{"formula": "monoclinic HfO2", "sg": "P21/c", "case": "Er on Hf's site, charge -1, no free-carrier scattering, 1e20 defects/cm³, averaged over directions", "xc": "r2SCAN + T-matrix and Boltzmann transport", "remark": "this method missed its lab check on dopants that give free carriers; the defect's scattering is probably a little low; the host's anharmonic force constants fit less well than usual", "κ_L at 200 K [W/m·K]": 20.5, "κ_L at 400 K [W/m·K]": 9.28, "κ_L at 600 K [W/m·K]": 6.22}
{"formula": "tungsten disulphide", "case": "S primary knock-on atom (PKA), 2H form, struck atom bound to 3 tungsten atoms, supercell of 150 atoms at 0 K on the r2SCAN+rVV10 lattice, initial momentum approx. 3° off [10-10] and 65° off the direction toward a bonded neighbour, its line passing 1.4 Å from the W site 3.7 Å further on", "xc": "r2SCAN molecular dynamics", "highest kinetic energy reached by any atom except the primary knock-on atom after a recoil of 22.6 eV [eV]": 3.1}
{"formula": "the reaction IrCp(CO)2* + O* → Ir(CO)2* + cyclo[CH(O)CHCHCHCH]* on Ir(211) precovered with 7.7 O per nm²", "case": "1.82 nm² cell", "xc": "harmonic transition-state theory on optB88-vdW//rev-vdW-DF2", "remark": "the same calculation in rev-vdW-DF2 missed its lab check on clean surfaces' barriers; an adsorbed state may be short-lived; a lower path, on which other bonds change too, may exist; only an estimate, as no saddle converged; may be too fast, as any rise to the separated fragments isn't counted", "log10 of the forward rate constant in s⁻¹ at 200 °C, per site at unit coverages": -12.5, "log10 of the forward rate constant in s⁻¹ at 300 °C, per site at unit coverages": -8.0, "log10 of the forward rate constant in s⁻¹ at 400 °C, per site at unit coverages": -4.8}
{"formula": "monoclinic gallia", "case": "Be on the Ga site (Be_Ga), Ga site type: 4 × O at mean 1.84 Å, spin polarization 1 μB at q = 0 and 0 μB at q = -1", "xc": "DD-r2SCAN", "(0/−) charge transition level above the VBM [eV]": 2.04, "(0/−) charge transition level below the CBM [eV]": 3.50}